{"compound": "cubic boron nitride", "system": "substitutional Re impurity at the B site", "method": "DFT-r2SCAN", "remark": "this charge state isn't settled", "Re–N nearest-neighbour bond length for charge -1 [Å]": 1.84, "magnitude of the Re displacement from its lattice site for defect charge -1 [Å]": 0.19}